{"compound": "Si", "system": "Sn–Te defect pair (SnSi–TeSi), minimum-energy configuration at every charge state", "method": "r2SCAN", "Ω_rel for q = +2 with EF at the valence-band maximum [Å3]": 25.3, "relaxation volume in charge state +2 with the Fermi level at the conduction band minimum [Å3]": 19.7, "strain derivative of the defect formation energy, dE_f/dε, for biaxial tension in the (001) plane, q = +2, EF at the VBM [meV/%]": -194, "strain derivative of the defect formation energy for uniaxial stress along [110] (tensile strain positive), charge state +2, EF at the VBM, minimum over defect orientations [meV/%]": -96, "strain coefficient of the formation energy (tension positive) for uniaxial loading along [110] with free lateral relaxation, most positive over orientations, charge +2, Fermi level at EV [meV/%]": -86}
{"compound": "4H-SiC", "space_group": "P63mc", "system": "C–vacancy defect pair (CSi–VSi), minimum-energy configuration at every charge state", "method": "HSE06", "remark": "the spin is unsure; not checked against measurements", "Ω_rel for q = -1 with EF at the valence-band maximum [Å3]": -7.0, "relaxation volume in charge state -1 with the Fermi level at the conduction band minimum [Å3]": -7.4, "strain derivative of the defect formation energy, dE_f/dε, for biaxial tension in the (001) plane, q = -1, EF at the VBM [meV/%]": 224, "strain derivative of the defect formation energy for uniaxial stress along [100] (tensile strain positive), charge state -1, EF at the VBM, minimum over defect orientations [meV/%]": 85, "strain coefficient of the formation energy (tension positive) for uniaxial loading along [100] with free lateral relaxation, most positive over orientations, charge -1, Fermi level at EV [meV/%]": 95}
{"compound": "baddeleyite-type HfO2", "system": "interstitial W (W_i), minimum-energy configuration at every charge state", "method": "r2SCAN", "remark": "the spin is unsure; not checked against measurements", "relaxation volume in charge state 0 [Å3]": 13.8, "strain derivative of the formation energy in charge state 0 under tensile biaxial strain in the (001) plane [meV/%]": -229, "strain derivative of the defect formation energy under uniaxial tension along [100], charge state 0 [meV/%]": -126}
{"compound": "m-ZrO2", "system": "C–Sr defect pair (CO–SrZr), minimum-energy configuration at every charge state", "method": "r2SCAN", "remark": "not checked against measurements", "Ω_rel for q = +2 with EF at the valence-band maximum [Å3]": 14.2, "relaxation volume in charge state +2 with the Fermi level at the conduction band minimum [Å3]": 14.4, "strain derivative of the defect formation energy, dE_f/dε, for biaxial tension in the (001) plane, q = +2, EF at the VBM [meV/%]": -149, "strain derivative of the defect formation energy under uniaxial tension along [100], charge state +2, Fermi level at the VBM [meV/%]": -12}
{"compound": "Ga1 N1", "system": "F–vacancy defect pair (FN–VGa), minimum-energy configuration at every charge state", "method": "DD-r2SCAN", "remark": "the spin is unsure; not checked against measurements", "Ω_rel for q = +1 with EF at the valence-band maximum [Å3]": 5.4, "relaxation volume in charge state +1 with the Fermi level at the conduction band minimum [Å3]": 11.4, "strain derivative of the defect formation energy, dE_f/dε, for biaxial tension in the (001) plane, q = +1, EF at the VBM [meV/%]": -147, "strain derivative of the defect formation energy for uniaxial stress along [100] (tensile strain positive), charge state +1, EF at the VBM, minimum over defect orientations [meV/%]": -58, "strain coefficient of the formation energy (tension positive) for uniaxial loading along [100] with free lateral relaxation, most positive over orientations, charge +1, Fermi level at EV [meV/%]": -32}
{"compound": "As1 Ga1", "system": "Te–vacancy defect pair (TeAs–VAs), in the lowest-energy configuration along its migration path", "method": "r2SCAN", "remark": "a rival form or path lies close; this method missed its lab check", "Ω_rel for q = -2 with EF at the valence-band maximum [Å3]": 0.7, "relaxation volume in charge state -2 with the Fermi level at the conduction band minimum [Å3]": -34.8}